Sr-Zn-Ag compound SrZn2Ag (P4/mmm)
functional: PET-OMat-S (machine-learned potential)
stiffness matrix element C44: 20.75 GPa
Poisson's ratio (Voigt–Reuss–Hill average): 0.272